Relaxed structures from a DFT study of a Ge vacancy near the interface of Al2O3 on Ge(001)

They can include metastable forms and reference structures, such as a clean host or a free molecule. Learned potentials proposed many of the starting structures, and made any amorphous part.

A periodic cell (Al104Ge191H8O180, charge -1, net moment 1 μB), relaxed in HSE06:
483
Lattice="11.3521 11.3521 0 -11.3521 11.3521 0 0.9681 0.4424 29.8057" pbc="T T T"
O 8.542 8.736 0.076
O -2.826 8.754 0.08
Ge -6.346 10.566 0.426
Ge 5.006 10.569 0.427
Ge -9.297 13.309 0.523
Ge 2.05 13.31 0.528
Ge -6.968 15.59 0.488
Ge 4.379 15.593 0.487
Ge -0.761 4.891 0.732
Ge -3.892 12.785 0.672
Ge 7.463 12.785 0.669
Ge -0.763 16.236 0.738
Ge 1.074 6.561 0.807
Ge -3.887 7.462 0.823
Ge 1.069 17.911 0.807
Ge -3.882 18.804 0.817
Ge -1.48 9.717 0.865
Ge -1.472 21.061 0.862
Ge 0.301 3.053 1.92
Ge -8.013 11.656 1.894
Ge 3.337 11.659 1.898
Ge -5.382 14.298 1.921
Ge 5.969 14.3 1.916
Ge 0.298 14.401 1.931
Ge 3.07 5.758 1.958
Ge -5.52 8.813 1.982
Ge 5.836 8.807 1.973
Ge 3.067 17.114 1.958
Ge -2.509 5.864 2.096
Ge 0.242 8.492 2.071
Ge -2.511 17.208 2.101
Ge 0.247 19.839 2.076
Ge -2.58 11.437 2.175
Ge 8.776 11.433 2.165
Ge -9.594 10.131 3.224
Ge 1.748 10.134 3.227
Ge -6.892 7.28 3.328
Ge 4.464 7.273 3.326
Ge -1.071 1.57 3.37
Ge -4.024 4.427 3.36
Ge -1.075 12.92 3.387
Ge -4.023 15.771 3.368
Ge 1.753 4.327 3.465
Ge -4.022 10.031 3.536
Ge 7.333 10.028 3.527
Ge -6.729 12.957 3.49
Ge 4.622 12.962 3.49
Ge 1.751 15.683 3.468
Ge -1.174 7.25 3.615
Ge -1.174 18.596 3.615
Ge -2.555 2.996 4.767
Ge -5.426 5.879 4.772
Ge 5.929 5.871 4.778
Ge -8.267 8.703 4.778
Ge 3.079 8.698 4.765
Ge -10.993 11.503 4.762
Ge 0.353 11.502 4.783
Ge -2.559 14.343 4.786
Ge 0.305 5.767 4.869
Ge -5.378 11.506 4.914
Ge 5.976 11.505 4.902
Ge -8.196 14.314 4.902
Ge 3.154 14.319 4.903
Ge 0.301 17.116 4.876
Ge -2.591 8.674 4.968
Ge -2.588 20.024 4.961
Ge -1.147 4.38 6.25
Ge 4.552 4.445 6.249
Ge 1.691 7.26 6.234
Ge 4.514 10.075 6.236
Ge 4.552 15.806 6.243
Ge 1.689 18.613 6.234
Ge -1.096 21.479 6.23
Ge -4.022 7.226 6.296
Ge 7.338 7.225 6.293
Ge -6.832 10.081 6.26
Ge -1.11 10.124 6.254
Ge -9.628 12.886 6.272
Ge -3.943 12.936 6.277
Ge 1.726 12.895 6.283
Ge 7.417 12.941 6.255
Ge -1.149 15.728 6.264
Ge 5.976 14.376 7.647
Ge 0.28 2.972 7.661
Ge -2.563 5.808 7.669
Ge 3.126 5.851 7.663
Ge -5.417 8.674 7.701
Ge 0.266 8.663 7.667
Ge 5.931 8.676 7.677
Ge -8.231 11.48 7.706
Ge -2.524 11.524 7.701
Ge 3.135 11.476 7.691
Ge 8.851 11.533 7.664
Ge 0.272 14.32 7.685
Ge -5.391 14.363 7.672
Ge -2.564 17.16 7.681
Ge 3.116 17.201 7.663
Ge 0.271 20.025 7.66
Ge -1.112 1.581 9.109
Ge -3.957 4.398 9.095
Ge 1.695 4.416 9.073
Ge -1.164 7.243 9.096
Ge 4.522 7.266 9.093
Ge -3.961 10.091 9.115
Ge 1.696 10.065 9.074
Ge 7.404 10.101 9.05
Ge -6.828 12.947 9.102
Ge -1.125 12.926 9.138
Ge 4.565 12.938 9.064
Ge -3.973 15.755 9.102
Ge 1.694 15.766 9.091
Ge -1.15 18.606 9.091
Ge 4.506 18.612 9.095
Ge 1.694 21.411 9.094
Ge 3.084 3.003 10.545
Ge 0.277 5.827 10.506
Ge 5.956 5.848 10.479
Ge 3.091 8.665 10.501
Ge 8.784 8.68 10.513
Ge -5.405 11.526 10.513
Ge 0.313 11.484 10.506
Ge 11.673 11.513 10.496
Ge 6.044 11.569 10.472
Ge -2.572 14.341 10.532
Ge 3.098 14.3 10.504
Ge 8.816 14.345 10.52
Ge 0.277 17.197 10.527
Ge 5.953 17.192 10.452
Ge 3.069 19.983 10.533
Ge -2.547 8.664 10.568
Ge 4.567 10.141 11.773
Ge 4.549 15.755 11.827
Ge -1.102 4.374 11.939
Ge 4.508 4.493 11.901
Ge -4.043 7.233 11.93
Ge 1.661 7.266 11.938
Ge 7.342 7.251 11.927
Ge -6.871 10.089 11.879
Ge 10.234 10.129 11.875
Ge -1.123 15.738 11.929
Ge 1.675 1.554 11.997
Ge -1.078 10.112 11.959
Ge -3.995 12.938 11.954
Ge 1.688 12.874 11.979
Ge 7.458 12.937 11.987
Ge 1.674 18.593 12.02
Ge 5.863 8.72 13.243
Ge -2.559 5.815 13.278
Ge -5.518 8.667 13.31
Ge 3.203 11.437 13.326
Ge -2.5 11.542 13.332
Ge -5.455 14.425 13.303
Ge 5.975 14.432 13.291
Ge 3.132 17.049 13.321
Ge -2.554 17.173 13.319
Ge 3.127 5.917 13.36
Ge 0.34 8.715 13.443
Ge -8.241 11.45 13.395
Ge 8.978 11.551 13.402
Ge 0.163 14.216 13.395
Ge 0.242 20.124 13.376
Ge 0.233 2.928 13.46
Ge 7.37 10.125 14.538
Ge -4.028 10.108 14.592
Ge 1.725 4.42 14.711
Ge -1.211 7.279 14.677
Ge 4.722 12.841 14.655
Ge -6.751 12.886 14.718
Ge 1.761 15.533 14.721
Ge -1.193 18.665 14.716
Ge 4.18 7.696 14.755
Ge 2.243 9.696 14.811
Ge 7.484 15.698 14.781
Ge -4.014 15.8 14.769
Ge 4.451 18.531 14.752
Ge 1.626 21.509 14.926
Ge -1.315 12.971 14.981
Ge 10.143 13.026 15.13
Ge 0.398 17.206 15.838
Ge 0.121 5.753 15.951
Ge -5.092 6.063 15.997
Ge 6.017 6.288 15.959
Ge -2.804 8.597 16.024
Ge 8.502 8.619 16.033
Ge -4.955 11.856 15.954
Ge 6.491 11.854 15.955
Ge 3.055 2.845 16.096
Ge 2.764 19.697 16.149
Ge 3.171 13.965 16.156
Ge 7.946 13.833 16.394
Ge -3.506 13.873 16.373
Ge 0.562 0.46 16.574
O 7.311 7.369 16.647
O -3.935 7.285 16.669
H -0.756 4.779 16.773
O 1.497 18.388 16.81
O 0.925 6.928 16.968
H -0.35 16.576 17.027
O 1.756 1.912 17.095
Ge 2.071 10.807 17.099
O 2.171 12.806 17.248
H -5.455 11.512 17.345
H 5.958 11.515 17.331
O -2.266 9.488 17.388
O 9.03 9.533 17.39
O -4.993 14.502 17.363
O 6.386 14.483 17.392
O -7.771 9.101 17.456
O 3.578 3.538 17.645
O 3.559 10.057 17.615
O 5.702 5.908 17.704
O 3.563 14.849 17.662
O 5.789 17.186 17.726
O -2.655 13.686 18.008
O 0.745 10.536 18.145
O 8.703 13.654 18.079
O 0.323 22.364 18.082
O -4.89 9.167 18.233
O 6.41 9.256 18.241
Al -6.117 15.603 18.368
Al 5.267 15.564 18.411
Al -4.758 7.363 18.54
Al 6.485 7.446 18.537
Al 1.833 3.112 18.605
Al 1.95 14.243 18.598
Al 0.982 18.113 18.577
Al 0.889 6.631 18.656
Al -6.586 9.164 18.685
Al 4.719 9.409 18.719
O 1.636 16.434 18.839
O 1.643 4.985 18.869
O 0.154 14.299 18.895
O 0.06 2.969 19.046
Al -2.945 9.333 19.005
Al 8.316 9.382 19.008
Al -4.297 13.748 18.965
Al 7.052 13.736 18.991
O 1.25 19.69 19.148
O -5.517 12.564 19.185
O 5.798 12.586 19.226
O -0.614 17.549 19.302
O -0.689 6.078 19.399
O -3.227 7.553 19.402
O -3.296 18.948 19.378
Al 0.324 21.132 19.369
O 4.889 7.799 19.49
O 1.357 8.024 19.547
Al -1.445 13.536 19.46
O -6.312 7.66 19.566
Al 0.474 9.519 19.555
Al 9.856 13.529 19.572
O -4.752 15.289 19.695
O 4.358 4.759 19.811
O -1.24 9.055 19.84
O 6.593 15.27 19.754
O 4.356 16.094 19.83
O -1.306 20.487 19.812
O -6.898 10.38 19.925
Al -0.054 15.896 19.915
Al -0.148 4.497 20.089
O 4.511 10.434 20.137
O -3.59 10.623 20.054
O 7.718 10.643 20.115
Al -5.29 11.232 20.19
O 2.511 2.964 20.25
Al 6.063 11.32 20.309
O -3.205 13.226 20.306
O 2.525 14.292 20.254
Al 2.693 16.244 20.308
Al -1.585 18.762 20.293
Al 2.71 4.875 20.372
Al -1.602 7.341 20.356
O 8.098 13.207 20.374
O -1.046 12.024 20.519
O 10.259 12.008 20.589
O -1.517 15.055 20.561
O -1.586 3.673 20.729
O 1.36 22.034 20.692
O 1.389 10.607 20.812
Al -8.253 10.456 21.084
Al -5.717 15.783 21.097
O 2.933 17.902 21.055
O 3.012 6.466 21.189
Al 4.491 7.484 21.21
Al 3.123 10.457 21.224
Al 5.606 15.755 21.154
Al 4.495 18.818 21.244
O 1.06 4.944 21.321
Al -2.765 11.662 21.322
O 1.067 16.253 21.276
Al 8.567 11.644 21.398
Al -2.88 14.481 21.536
O 5.707 6.157 21.58
Al 8.386 14.442 21.632
O -0.241 7.332 21.735
Al 0.277 11.767 21.66
Al 11.632 11.772 21.664
O 5.621 17.459 21.708
O -0.175 18.695 21.698
O -2.616 6.928 21.848
O -2.565 18.331 21.795
Al 2.728 2.352 21.887
Al 1.385 6.638 21.88
Al 2.736 13.722 21.924
Al 1.385 17.902 21.913
O -7.837 8.967 22
O -5.084 11.486 21.97
O -7.898 11.98 22.019
O -5.107 8.495 22.116
O 6.264 8.529 22.116
O 3.504 8.927 22.055
O 6.303 11.55 22.081
O 3.45 11.997 22.121
O 4.555 14.638 22.097
O -6.743 14.656 22.053
Al 7.086 6.999 22.248
O 0.975 1.874 22.34
Al -4.314 6.954 22.303
O 0.978 13.218 22.34
O -4.026 15.571 22.288
O 7.24 15.545 22.353
O -2.487 13.034 22.527
O 8.822 13.009 22.603
O -2.84 10.342 22.668
O 8.521 10.318 22.709
Al -6.429 11.929 23.043
Al -1.302 18.444 23.032
Al -1.34 7.075 23.074
Al -4.579 9.86 23.089
Al 6.776 9.862 23.135
Al 4.923 11.938 23.132
O -0.085 10.879 23.17
O -0.06 22.222 23.165
O 2.609 3.218 23.498
O 2.573 14.582 23.536
O 1.642 6.763 23.564
O 1.727 18.002 23.569
Al 3.862 9.018 23.796
Al -7.483 9.052 23.753
Al -7.019 14.792 23.79
Al 4.292 14.796 23.846
O 5.114 10.345 23.898
O -6.228 10.362 23.86
O -3.954 17.789 23.921
O -3.992 6.418 23.974
Al -1.594 10.232 23.966
Al 9.784 10.233 23.987
Al -4.208 15.928 24.047
Al 0.917 2.686 24.053
Al 0.893 14.019 24.061
Al 7.099 15.917 24.114
O -1.369 8.44 24.186
Al -2.47 13.174 24.243
O -0.963 17.125 24.213
O -1.324 19.788 24.171
O -0.989 5.771 24.259
O -6.504 13.156 24.294
Al 8.878 13.175 24.314
O -1.047 2.885 24.447
O 4.443 7.56 24.431
O 4.834 13.177 24.364
O -1.04 14.225 24.416
O 4.429 18.939 24.405
O -3.961 14.099 24.519
O -6.016 16.105 24.504
O -8.751 10.007 24.636
Al 1.049 10.893 24.57
O 7.377 14.1 24.576
O 5.296 16.106 24.556
Al 1.063 22.255 24.566
Al 0.769 5.926 24.708
O 2.594 10.004 24.652
Al 0.777 17.261 24.716
O -4.21 9.105 24.829
O 7.145 9.098 24.852
O 9.041 11.548 25.006
O -2.32 11.562 24.972
O 1.328 1.224 25.056
O 1.316 12.566 25.068
O 0.901 4.239 25.166
O 0.856 15.58 25.191
Al -1.43 4.388 25.398
Al 7.646 7.44 25.36
Al -3.717 7.457 25.378
Al -1.399 15.732 25.372
Al 4.923 6.295 25.451
Al 4.9 17.684 25.451
O -0.136 10.045 25.586
O -3.179 16.044 25.625
O -0.13 21.406 25.581
O -3.204 4.695 25.685
Al -0.639 8.238 25.939
Al -0.63 19.59 25.928
Al -6.171 12.805 26.038
O 0.669 6.969 26.141
Al 5.181 12.805 26.098
O 0.678 18.327 26.125
O -4.768 11.717 26.159
O 6.585 11.712 26.193
Al -4.931 9.964 26.254
Al 6.422 9.956 26.276
Al -4.038 14.572 26.27
Al 7.311 14.568 26.329
O -2.314 7.62 26.415
Al -8.098 10.14 26.358
Al 3.244 10.141 26.373
O -2.302 18.972 26.398
O 6.361 6.846 26.473
O -5.019 6.883 26.483
O -7.628 11.928 26.458
O 3.718 11.926 26.492
O 2.761 3.088 26.679
O 3.781 5.856 26.731
Al -2.954 11.667 26.701
Al 8.405 11.652 26.732
O 2.753 14.445 26.684
O 3.762 17.224 26.732
Al -9.229 12.785 26.757
Al 2.113 12.786 26.769
O -5.671 14.31 26.785
Al 0.914 3.833 26.942
O -2.837 13.485 26.876
O 8.535 13.476 26.882
O 5.685 14.3 26.857
O -0.894 4.05 27.044
O 2.76 8.499 26.968
O -6.469 9.599 26.95
O 4.878 9.595 26.961
Al 0.896 15.185 26.964
O -0.914 15.396 27.041
O 2.761 19.859 26.965
O -9.658 10.964 27.218
O 1.684 10.962 27.226
Al 2.147 6.828 27.264
O 7.918 9.943 27.328
O -3.437 9.956 27.309
Al 2.142 18.188 27.266
Al -0.097 10.558 27.429
Al -0.087 21.907 27.43
O 0.581 2.16 27.475
O 0.572 13.514 27.49
Al 3.441 4.347 27.631
O -1.374 11.732 27.564
O 9.986 11.725 27.588
Al 3.43 15.708 27.635
O -0.642 20.241 27.642
O -0.653 8.894 27.653
Al -1.226 13.617 27.749
Al 10.144 13.615 27.755
O 1.766 5.086 27.864
Al 8.983 8.643 27.928
Al -2.381 8.659 27.933
O 1.753 16.445 27.868
Al -4.967 6.829 28.287
Al 6.397 6.814 28.279
Al 3.885 8.608 28.429
Al 3.878 19.967 28.431
O -3.362 7.47 28.906
H -5.806 10.518 28.875
H 5.533 10.528 28.878
O -5.118 16.543 28.896
O 6.226 16.554 28.895
O -3.347 18.804 28.899
O 2.556 7.313 28.971
Al -9.219 11.034 28.984
Al 2.125 11.031 28.991
O -8.769 12.71 29.001
O 2.577 12.708 29.01
O 2.54 18.679 28.971
O -6.112 7.796 29.074
O 5.257 7.792 29.059
H -0.376 5.051 29.165
H -0.381 16.391 29.174
O 0.41 10.779 29.296
O 0.423 22.119 29.293
O 3.952 3.764 29.374
O -8.052 9.925 29.448
O 3.293 9.916 29.445
O -1.778 13.945 29.405
O 9.577 13.951 29.404
O 3.939 15.126 29.378
O -4.068 12.111 29.692
O 7.285 12.112 29.686

A periodic cell (Al104Ge191H8O180, charge -2), relaxed in HSE06:
483
Lattice="11.3521 11.3521 0 -11.3521 11.3521 0 0.9681 0.4424 29.8057" pbc="T T T"
O -2.819 8.739 0.07
O 8.532 8.737 0.066
Ge -6.334 10.557 0.438
Ge 5.017 10.554 0.441
Ge -9.293 13.304 0.519
Ge 2.058 13.306 0.519
Ge -6.965 15.586 0.479
Ge 4.387 15.583 0.48
Ge -3.887 12.779 0.675
Ge 7.465 12.773 0.679
Ge -0.752 16.227 0.749
Ge -0.75 4.879 0.75
Ge 1.081 6.554 0.814
Ge -3.88 7.448 0.823
Ge 1.079 17.902 0.808
Ge -3.882 18.798 0.818
Ge -1.473 9.706 0.864
Ge -1.475 21.055 0.86
Ge 0.313 3.038 1.934
Ge 3.342 11.65 1.897
Ge -8.009 11.651 1.895
Ge -5.378 14.294 1.919
Ge 5.974 14.29 1.92
Ge 0.312 14.39 1.936
Ge 3.082 5.751 1.96
Ge -5.504 8.802 1.99
Ge 5.848 8.798 1.993
Ge 3.08 17.103 1.956
Ge -2.502 5.852 2.106
Ge 0.25 8.484 2.076
Ge -2.503 17.204 2.103
Ge 0.249 19.832 2.07
Ge -2.568 11.428 2.173
Ge 8.783 11.423 2.174
Ge -9.594 10.12 3.225
Ge 1.76 10.122 3.235
Ge -6.874 7.259 3.333
Ge 4.476 7.26 3.34
Ge -1.059 1.553 3.385
Ge -4.013 4.409 3.369
Ge -1.057 12.904 3.39
Ge -4.013 15.763 3.37
Ge 1.769 4.318 3.471
Ge -4.003 10.018 3.54
Ge 7.348 10.017 3.543
Ge 4.631 12.948 3.494
Ge -6.721 12.951 3.491
Ge 1.771 15.67 3.47
Ge -1.161 7.238 3.622
Ge -1.162 18.59 3.619
Ge -2.543 2.977 4.78
Ge -5.41 5.857 4.786
Ge 5.944 5.858 4.791
Ge -8.259 8.685 4.766
Ge 3.092 8.685 4.779
Ge -10.985 11.485 4.783
Ge 0.369 11.487 4.793
Ge -2.543 14.331 4.781
Ge 0.323 5.757 4.877
Ge -5.365 11.495 4.909
Ge 5.984 11.492 4.915
Ge -8.181 14.307 4.912
Ge 3.169 14.304 4.913
Ge 0.319 17.107 4.873
Ge -2.573 8.662 4.977
Ge -2.574 20.011 4.977
Ge -6.822 10.058 6.241
Ge 1.712 18.596 6.236
Ge -1.128 4.362 6.254
Ge -3.997 7.206 6.305
Ge 1.707 7.246 6.251
Ge -1.086 10.104 6.267
Ge 4.527 10.06 6.254
Ge -9.61 12.875 6.282
Ge -3.922 12.92 6.272
Ge 1.748 12.875 6.296
Ge 7.428 12.923 6.273
Ge -1.126 15.713 6.257
Ge -6.783 15.786 6.266
Ge 4.573 15.78 6.262
Ge -4 18.565 6.31
Ge -1.094 21.465 6.262
Ge 0.296 2.956 7.674
Ge -2.532 5.788 7.681
Ge 3.146 5.841 7.686
Ge 0.292 8.65 7.69
Ge -5.406 8.661 7.686
Ge 5.941 8.658 7.7
Ge -8.197 11.463 7.696
Ge -2.504 11.512 7.701
Ge 3.147 11.454 7.716
Ge 8.837 11.51 7.707
Ge -5.36 14.346 7.674
Ge 0.29 14.306 7.684
Ge 5.988 14.343 7.679
Ge -2.536 17.14 7.679
Ge 3.137 17.182 7.675
Ge 0.294 20.004 7.666
Ge -1.108 1.572 9.125
Ge -3.933 4.38 9.102
Ge 1.714 4.395 9.088
Ge -6.813 7.246 9.097
Ge -1.126 7.211 9.115
Ge 4.532 7.261 9.128
Ge 1.717 10.046 9.112
Ge -3.943 10.063 9.095
Ge 7.374 10.088 9.111
Ge -6.78 12.909 9.1
Ge -1.093 12.902 9.138
Ge 4.58 12.9 9.107
Ge -3.937 15.736 9.104
Ge 1.724 15.736 9.099
Ge -1.125 18.583 9.096
Ge 1.717 21.409 9.083
Ge 3.126 2.959 10.522
Ge 0.335 5.819 10.547
Ge 5.995 5.825 10.475
Ge 8.799 8.647 10.514
Ge -2.526 8.655 10.543
Ge -5.336 11.51 10.528
Ge 0.327 11.479 10.53
Ge -2.532 14.32 10.533
Ge 3.103 14.263 10.531
Ge 0.31 17.171 10.529
Ge 5.99 17.18 10.464
Ge 3.107 19.997 10.512
Ge 0.335 22.849 10.495
Ge 3.102 8.643 10.559
Ge 5.968 11.495 10.587
Ge 8.811 14.319 10.55
Ge 4.579 15.736 11.816
Ge -1.082 4.358 11.938
Ge 4.559 4.429 11.864
Ge -3.984 7.213 11.938
Ge 7.356 7.241 11.939
Ge -1.002 9.999 11.939
Ge -6.822 10.082 11.879
Ge 10.233 10.122 11.868
Ge -1.081 15.707 11.941
Ge 1.705 1.533 11.986
Ge 1.666 7.278 12.02
Ge 4.436 10.138 11.975
Ge 1.795 12.767 12.029
Ge -3.908 12.905 11.996
Ge 7.427 12.915 12.014
Ge 1.703 18.618 11.98
Ge -2.495 5.806 13.321
Ge 3.253 5.886 13.316
Ge 5.832 8.628 13.291
Ge -5.455 8.668 13.308
Ge -2.374 11.466 13.336
Ge -5.393 14.394 13.307
Ge 5.932 14.395 13.334
Ge -2.51 17.147 13.306
Ge 3.185 17.113 13.255
Ge 0.264 20.126 13.35
Ge 0.24 2.889 13.447
Ge -8.202 11.441 13.391
Ge 8.954 11.514 13.409
Ge 0.278 14.204 13.366
Ge 0.568 8.938 13.552
Ge 2.883 11.19 13.669
Ge 7.321 10.103 14.544
Ge 1.814 4.372 14.608
Ge -1.092 7.375 14.572
Ge -3.947 10.085 14.603
Ge 4.582 12.791 14.624
Ge 1.811 15.649 14.647
Ge -6.708 12.87 14.729
Ge 4.497 18.547 14.744
Ge -1.185 18.686 14.689
Ge 7.49 15.68 14.757
Ge -3.931 15.752 14.775
Ge 4.274 7.527 14.896
Ge 1.651 21.504 14.907
Ge -1.19 12.958 14.995
Ge 10.133 12.999 15.116
Ge 0.3 5.829 15.797
Ge 0.417 17.255 15.8
Ge 6.13 6.192 15.92
Ge 6.41 11.871 15.912
Ge -5.056 6.052 15.987
Ge -2.728 8.546 16.021
Ge 8.506 8.615 16.017
Ge -4.912 11.821 15.957
Ge 3.072 2.833 16.086
Ge 3.17 14.154 16.117
Ge 2.797 19.707 16.137
Ge 7.915 13.822 16.366
Ge -3.528 13.866 16.414
Ge 0.564 0.438 16.552
Ge 0.712 11.793 16.616
O -3.893 7.266 16.683
O 7.419 7.279 16.659
O 1.507 18.423 16.806
H -0.487 5.022 16.862
O 1.322 6.918 16.868
Ge 1.873 8.92 16.907
H -0.292 16.59 17
O 1.767 1.901 17.085
O 1.812 13.317 17.143
H -5.414 11.461 17.342
H 5.94 11.461 17.294
O -2.225 9.445 17.415
O 9.076 9.502 17.381
O -5.015 14.484 17.392
O 6.391 14.503 17.392
O -7.754 9.102 17.466
O 3.503 9.094 17.524
O 3.549 3.562 17.651
O 5.768 5.857 17.689
O 3.615 14.948 17.653
O 5.801 17.199 17.72
O 8.701 13.659 18.049
O -2.677 13.693 18.053
O 0.354 22.346 18.072
O -4.866 9.161 18.23
O 6.45 9.173 18.208
O 0.294 11.198 18.197
Al -6.134 15.614 18.38
Al 5.256 15.583 18.398
Al -4.748 7.341 18.526
Al 6.589 7.356 18.496
Al 1.832 3.104 18.564
Al 0.885 6.709 18.561
Al 1.85 14.531 18.57
Al 0.969 18.107 18.553
Al -6.568 9.168 18.689
Al 4.753 9.179 18.675
O 1.123 8.482 18.771
O 1.686 16.453 18.805
O 1.594 5.055 18.856
O 0.055 3.014 18.996
Al -3.045 9.358 18.982
Al 8.329 9.367 18.977
Al 7.041 13.748 18.965
Al -4.331 13.762 18.997
O 0.055 14.425 18.988
O -5.581 12.616 19.244
O 5.776 12.614 19.221
O 1.241 19.664 19.183
O -0.618 17.554 19.32
O -0.622 6.214 19.395
O -3.229 7.565 19.413
Al 0.219 9.903 19.397
O -3.234 18.926 19.375
Al 0.328 21.124 19.36
Al -1.49 13.579 19.519
Al 9.851 13.554 19.521
O -6.288 7.671 19.573
O 5.049 7.679 19.565
O -4.785 15.306 19.727
O 4.333 4.796 19.828
O 6.603 15.283 19.751
O 4.37 16.141 19.838
O -1.304 20.508 19.826
O -1.316 9.159 19.891
O -6.899 10.381 19.93
O 4.444 10.387 19.942
Al -0.136 4.542 20.033
Al -0.162 15.935 20.026
O 7.704 10.644 20.055
O -3.644 10.653 20.057
O 2.486 2.995 20.223
Al -5.331 11.274 20.222
Al 6.022 11.274 20.206
O 2.492 14.382 20.229
Al 2.673 4.909 20.321
O -3.243 13.238 20.344
O 8.105 13.224 20.334
Al 2.706 16.292 20.323
Al -1.591 18.783 20.307
Al -1.614 7.432 20.353
O -1.086 12.034 20.562
O 10.258 12.037 20.558
O -1.595 3.73 20.663
O 1.339 10.651 20.715
O -1.595 15.089 20.677
O 1.355 22.036 20.689
O 2.869 6.617 21.002
Al -8.261 10.465 21.084
Al 3.096 10.475 21.101
Al -5.76 15.784 21.128
Al 5.615 15.775 21.138
O 2.944 17.933 21.082
Al 4.489 7.491 21.229
O 1.051 4.918 21.322
Al 8.544 11.661 21.339
O 1.051 16.323 21.272
Al 4.518 18.838 21.254
Al -2.81 11.663 21.351
Al 11.618 11.779 21.644
Al -2.955 14.473 21.6
Al 8.386 14.471 21.578
O 5.602 6.128 21.712
O -0.174 7.373 21.735
Al 0.268 11.796 21.67
O 5.642 17.474 21.712
O -0.213 18.721 21.708
O -2.582 6.973 21.844
O -2.603 18.321 21.806
Al 2.718 2.38 21.871
Al 2.73 13.755 21.869
Al 1.374 17.97 21.907
Al 1.376 6.558 21.955
O -7.836 8.985 22.005
O 3.498 8.978 22.007
O -5.093 11.502 21.999
O 6.25 11.507 21.989
O -7.905 11.994 22.012
O 3.435 12.004 22.017
O -5.103 8.505 22.119
O 6.233 8.511 22.112
O 4.568 14.64 22.068
O -6.803 14.653 22.059
O 0.969 1.875 22.325
Al -4.292 6.969 22.296
Al 7.043 6.975 22.272
O 0.973 13.248 22.324
O -4.105 15.571 22.323
O 7.263 15.571 22.337
O -2.544 13.025 22.569
O 8.796 13.028 22.559
O -2.851 10.337 22.681
O 8.494 10.339 22.672
Al -1.338 18.449 23.04
Al -1.312 7.099 23.067
Al -4.592 9.864 23.11
Al 6.754 9.87 23.095
Al -6.453 11.934 23.06
Al 4.9 11.947 23.055
O -0.077 10.892 23.166
O 11.272 10.878 23.151
O 2.573 3.229 23.503
O 2.579 14.601 23.498
O 1.746 6.642 23.6
O 1.688 18.062 23.57
Al -7.499 9.054 23.76
Al 3.857 9.059 23.761
Al -7.06 14.797 23.808
Al 4.3 14.8 23.813
O -6.244 10.365 23.871
O 5.103 10.374 23.862
O -3.977 17.786 23.942
Al 0.893 2.674 24.047
O -3.967 6.431 23.962
Al -1.591 10.247 23.971
Al 9.756 10.242 23.956
Al 0.902 14.043 24.049
Al -4.253 15.934 24.084
Al 7.109 15.927 24.095
O -0.966 5.78 24.234
O -1.344 8.454 24.179
O -0.985 17.133 24.219
O -1.362 19.8 24.166
O -6.525 13.166 24.305
Al -2.488 13.185 24.283
O 4.824 13.168 24.312
Al 8.86 13.18 24.27
O -1.059 2.881 24.415
O 4.423 7.592 24.4
O -1.058 14.241 24.417
O 4.425 18.936 24.393
O -3.985 14.111 24.545
O -6.059 16.113 24.523
O 5.302 16.113 24.529
O -8.766 10.012 24.634
O 2.585 10.013 24.638
Al 1.048 10.913 24.573
O 7.367 14.104 24.555
Al 1.043 22.255 24.558
Al 0.775 5.907 24.739
Al 0.76 17.278 24.709
O -4.217 9.109 24.836
O 7.127 9.111 24.827
O -2.325 11.562 24.985
O 9.028 11.56 24.977
O 1.311 1.222 25.055
O 1.319 12.587 25.054
O 0.859 4.221 25.184
O 0.866 15.593 25.169
Al -1.415 4.378 25.383
Al 4.891 6.33 25.439
Al -3.719 7.459 25.378
Al 7.628 7.461 25.362
Al -1.426 15.744 25.375
Al 4.896 17.681 25.442
O -0.142 10.064 25.583
O -0.141 21.405 25.574
O -3.192 4.692 25.659
O -3.204 16.053 25.651
Al -0.641 8.253 25.939
Al -0.649 19.6 25.925
Al -6.179 12.807 26.048
O 0.665 6.984 26.136
Al 5.175 12.806 26.052
O 0.658 18.332 26.126
O -4.774 11.719 26.168
O 6.579 11.717 26.165
Al -4.938 9.966 26.265
Al 6.414 9.965 26.26
Al -4.051 14.578 26.299
Al 7.306 14.57 26.308
O -2.313 7.632 26.407
Al -8.113 10.143 26.359
Al 3.24 10.146 26.363
O -2.32 18.981 26.396
O -5.018 6.872 26.472
O 6.333 6.871 26.464
O -7.638 11.93 26.456
O 3.714 11.932 26.463
O 2.747 3.093 26.677
O 3.757 5.87 26.72
Al -2.959 11.664 26.716
Al 8.396 11.659 26.709
O 2.748 14.453 26.67
O 3.758 17.224 26.719
Al -9.239 12.786 26.763
Al 2.116 12.795 26.768
O -5.683 14.307 26.805
O 5.672 14.305 26.811
O -6.482 9.598 26.94
O 4.871 9.6 26.94
O -2.834 13.487 26.864
O 8.518 13.478 26.88
Al 0.895 15.191 26.945
Al 0.898 3.826 26.96
O -0.912 4.041 27.042
O 2.75 8.508 26.963
O -0.914 15.405 27.03
O 2.75 19.856 26.956
O -9.667 10.965 27.214
O 1.682 10.972 27.215
Al 2.138 6.837 27.271
O -3.442 9.955 27.315
O 7.91 9.951 27.309
Al 2.131 18.189 27.262
Al -0.098 10.568 27.435
Al -0.095 21.909 27.427
O 0.57 2.156 27.483
O 0.567 13.52 27.475
Al 3.431 4.355 27.628
O -0.652 8.903 27.646
O -1.379 11.737 27.572
O 9.977 11.726 27.564
Al 3.427 15.711 27.628
O -0.655 20.246 27.637
Al -1.226 13.624 27.749
Al 10.128 13.611 27.756
O 1.752 5.093 27.857
Al -2.379 8.66 27.943
Al 8.971 8.654 27.933
O 1.749 16.448 27.854
Al -4.965 6.821 28.281
Al 6.387 6.821 28.273
Al 3.874 8.613 28.426
Al 3.87 19.961 28.424
O -3.36 7.462 28.9
H -5.801 10.502 28.892
H 5.553 10.499 28.894
O -5.129 16.545 28.875
O 6.229 16.545 28.881
O -3.36 18.809 28.895
O 2.546 7.322 28.971
O 5.244 7.795 29.05
Al -9.228 11.035 28.984
Al 2.125 11.04 28.984
O -8.772 12.71 28.992
O 2.576 12.716 28.988
O 2.539 18.673 28.965
O -6.113 7.792 29.053
H -0.362 5.036 29.183
H -0.363 16.384 29.182
O 0.413 10.778 29.29
O 0.411 22.122 29.286
O 3.945 3.769 29.363
O -8.06 9.922 29.432
O 3.293 9.927 29.432
O 9.574 13.937 29.405
O -1.787 13.95 29.397
O 3.943 15.123 29.362
O -4.057 12.101 29.686
O 7.293 12.097 29.691
